DFT results

crystal	case	method	remark	dNN of Ag [Å]
silver interstitial in amorphous InGaZnO4	in the +1 charge state, mean over the most stable site of each cell	r2SCAN	this method missed its lab check; a learned potential made the glass	2.23
an extra Ag atom in hydrogenated amorphous silicon carbonitride (SiCN:H) with 39% H	charge +2, mean over cells' lowest sites	r2SCAN	this method missed its lab check; the glass is a bond-switching model; charge or spin leaves the guest in some cells	2.16